Within r²SCAN, AlZn₃ [#166] is found to have a density of 6.31 g/cc, a decomposition energy ΔEd (compound minus competing phases) of 18 meV atom⁻¹, a crystal binding energy relative to isolated atoms of 1.98 eV per atom and a D(EF) of 0.26 per eV per atom.
Al₂Y₆O [#225] was studied in PBEsol, where its density equals 4.74 g/cc, its decomposition energy ΔEd (compound minus competing phases) equals 60 meV atom⁻¹ and its D(EF) equals 0.63 per eV per atom.
NbTi₃C₂N₂ [#166] was studied in r²SCAN, where its density equals 5.93 g/cc, its decomposition energy ΔEd (compound minus competing phases) equals 21 meV atom⁻¹, its crystal binding energy relative to isolated atoms equals 7.04 eV per atom and its D(EF) equals 0.37 per eV per atom.
TaCrLu₂O₇ [#74] was studied in r²SCAN+U, where its density equals 8.96 g/cc and its decomposition energy ΔEd (compound minus competing phases) equals 66 meV atom⁻¹.
K2InGaSn4 [I-42d] was studied in r²SCAN, where its density equals 4.99 g/cc, its decomposition energy ΔEd (compound minus competing phases) equals 1 meV atom⁻¹ and its crystal binding energy relative to isolated atoms equals 2.76 eV per atom.
VTiO₃ [#148] was studied in r²SCAN, where its density equals 4.74 g/cc, its decomposition energy ΔEd (compound minus competing phases) equals -29 meV atom⁻¹ and its crystal binding energy relative to isolated atoms equals 6.56 eV per atom.
Within r²SCAN, Cu₂B₂Se₃S [#5] is found to have a density of 5.37 g/cc, a decomposition energy ΔEd (compound minus competing phases) of 43 meV atom⁻¹ and a crystal binding energy relative to isolated atoms of 4.08 eV per atom.
FeInGa2 [P21/c] was studied in r²SCAN+rVV10, where its density equals 7.56 g/cc, its decomposition energy ΔEd (compound minus competing phases) equals 73 meV atom⁻¹ and its crystal binding energy relative to isolated atoms equals 3.42 eV per atom.
Cd₅P₂I₄ [#8] was studied in r²SCAN+rVV10, where its density equals 5.01 g/cc, its decomposition energy ΔEd (compound minus competing phases) equals 12 meV atom⁻¹ and its crystal binding energy relative to isolated atoms equals 2.23 eV per atom.
Within r²SCAN, SnNd₂S₄ [#122] is found to have a density of 5.50 g/cc and a decomposition energy ΔEd (compound minus competing phases) of 67 meV atom⁻¹.
NbKO₂ [#187] was studied in r²SCAN, where its density equals 5.40 g/cc, its decomposition energy ΔEd (compound minus competing phases) equals 18 meV atom⁻¹ and its crystal binding energy relative to isolated atoms equals 5.57 eV per atom.
vaterite LuBO₃ [#15] was studied in r²SCAN, where its density equals 7.44 g/cc, its decomposition energy ΔEd (compound minus competing phases) equals -42 meV atom⁻¹ and its crystal binding energy relative to isolated atoms equals 7.14 eV per atom. When LuBO3 (phase not stated) is measured, the density is 6.9 g/cm³.
Within MS2, Sn₄CrZn₇N₁₂ [#31] is found to have a density of 6.26 g/cc.
Within r²SCAN, ordered In₀.₇₅Ga₀.₂₅ [#123] is found to have a density of 7.08 g/cc, a crystal binding energy relative to isolated atoms of 2.45 eV per atom and a D(EF) of 0.389 per eV per atom.
Within r²SCAN+rVV10, Be₂CuBS₄ [#121] is found to have a density of 3.23 g/cc, a decomposition energy ΔEd (compound minus competing phases) of 1 meV atom⁻¹ and a crystal binding energy relative to isolated atoms of 4.65 eV per atom.
ordered LiIn₀.₅Al₀.₅ [#166] was studied in r²SCAN, where its density equals 3.65 g/cc, its decomposition energy ΔEd (compound minus competing phases) equals 9 meV atom⁻¹, its crystal binding energy relative to isolated atoms equals 2.56 eV per atom and its D(EF) equals 0.14 per eV per atom.
Within r²SCAN, Nb2FeOsSb2 [P-4m2] is found to have a density of 10.02 g/cc, a decomposition energy ΔEd (compound minus competing phases) of 23 meV atom⁻¹ and a crystal binding energy relative to isolated atoms of 5.42 eV per atom.
Within r²SCAN, In2ON [P4/mmm] is found to have a density of 7.85 g/cc, a decomposition energy ΔEd (compound minus competing phases) of 400 meV atom⁻¹, a crystal binding energy relative to isolated atoms of 3.53 eV per atom and a D(EF) of 0.26 per eV per atom.
Within r²SCAN+rVV10, Li4In3AlSi4 [P-43m] is found to have a density of 3.69 g/cc, a decomposition energy ΔEd (compound minus competing phases) of 31 meV atom⁻¹ and a crystal binding energy relative to isolated atoms of 3.33 eV per atom.
TaCu₂AgSe₄ [#111] was studied in r²SCAN+rVV10, where its density equals 6.28 g/cc, its decomposition energy ΔEd (compound minus competing phases) equals 0 meV atom⁻¹ and its crystal binding energy relative to isolated atoms equals 4.35 eV per atom.
Within r²SCAN, ReMo₂ [#164] is found to have a density of 13.65 g/cc, a decomposition energy ΔEd (compound minus competing phases) of 42 meV atom⁻¹, a crystal binding energy relative to isolated atoms of 6.18 eV per atom and a D(EF) of 0.83 per eV per atom.
Within optB86b-vdW, In₂Se₃ [#8] is found to have a density of 5.91 g/cc and a decomposition energy ΔEd (compound minus competing phases) of -21 meV atom⁻¹. When In2Se3 (hexagonal) is measured, the density is 5.8 g/cm³ (298 K).
Within r²SCAN+U, FeK₂O₄ [#62] is found to have a density of 2.89 g/cc and a decomposition energy ΔEd (compound minus competing phases) of 73 meV atom⁻¹. Experiment gives FeK2O4 (Pnma) a density of 2.829 g/cm³.
Zn₂AsN₃ [#36] was studied in r²SCAN+rVV10, where its density equals 6.02 g/cc and its crystal binding energy relative to isolated atoms equals 3.62 eV per atom.